C3H6AuIN2S (space group P2_1/c, No. 14); r2SCAN+rVV10; theoretical lowest direct energy gap with spin–orbit effects: 2.83 eV
TiNb2Ge2 (space group P4/mbm); r²SCAN (remark: metallic, and in good metals electrons carry most of the heat); Pugh's ratio B/G: 1.63; longitudinal acoustic velocity: 6.47 km/s; transverse wave speed cT: 3.76 km/s; average speed of sound: 4.17 km/s; Debye temperature: 489 K; amorphous limit of the lattice thermal conductivity: 1.2 W/m-K
C9H13N5O3 (space group P-1, No. 2); r2SCAN+rVV10; 2p orbital population per N atom (occupied states): 3.6; occupied N 2p band center relative to the valence band maximum: -5.42 eV
La2Cu2In (space group P4/mbm); r²SCAN; abs(CQ) for Cu: 30.5 MHz; Cu NQR frequency ν_NQR (highest line): 15.4 MHz; principal component of the electric field gradient at the indium site: 7.83 ×10²¹ V/m²; EFG asymmetry parameter η at the In site: 0.00; abs(CQ) for In: 146 MHz; In NQR frequency ν_NQR (highest line): 24.4 MHz